First-principles data

With DFT-PBEsol, we obtain for PbPd7P2 [#139] (-1.2% biaxial strain in the (001) plane) (remark: doubtful) a density of states within about 0.2 eV of the Fermi level of 0.414 states/eV per atom.
With vdW-DF-C09, we obtain for SnNi2Sr2Si3 [#8] a theoretical band gap of 0.00 eV.
With SevenNet-0 (machine-learned potential), we obtain for ordered Zr0.5Ti0.5N [#12] an energy relative to the C2 order of 1.178 meV/atom.
With optPBE-vdW, we obtain for In4P2AsSb [#156] an elastic constant C44 of 19.03 GPa, a Poisson's ratio (Hill average) of 0.296, a Vickers hardness (empirical estimate) of 3.337 GPa, a longitudinal speed of sound in a polycrystal of 3.921 km/s, a transverse speed of sound in a polycrystal of 2.110 km/s and an elastic Debye temperature of 225.7 K.